{"compound": "Cs2CdGe4 (cesium cadmium germanide)", "space_group": "Imm2, #44", "system": "gap: own, wavelength: 1550, thickness: 500", "method": "r2SCAN+rVV10", "birefringence at a wavelength of 1550 nm": 0.766}
{"compound": "Tl8B2Se6BrCl", "space_group": "R3m", "system": "wavelength: 1550", "method": "crystal optics for second-harmonic generation (r2SCAN's bands, shifted to HSE06's gap)", "birefringence at a wavelength of 1550 nm": 0.046, "shortest wavelength generated by phase-matched frequency doubling [nm]": 1206}
{"compound": "AgBC4N4", "space_group": "P-43m, #215", "method": "crystal optics for second-harmonic generation (r2SCAN's bands, shifted to HSE06's gap)", "birefringence at a wavelength of 1550 nm": 0.000}
{"compound": "cubic Na3SbS4", "system": "wavelength: 1550", "method": "crystal optics for second-harmonic generation (r2SCAN's bands, shifted to HSE06's gap)", "birefringence at a wavelength of 1550 nm": 0.000}
{"compound": "NaSeCN", "space_group": "R3m, #160", "system": "wavelength: 1550", "method": "crystal optics for second-harmonic generation (r2SCAN's bands, shifted to HSE06's gap)", "birefringence at a wavelength of 1550 nm": 0.346, "shortest wavelength generated by phase-matched frequency doubling [nm]": 307}